Computed values

formula	space group	system	theory	theoretical band gap [eV]
In<sub>4</sub>NAs<sub>3</sub>	#25	at the lattice parameters of In<sub>4</sub>NP<sub>3</sub>	optB88-vdW	0.00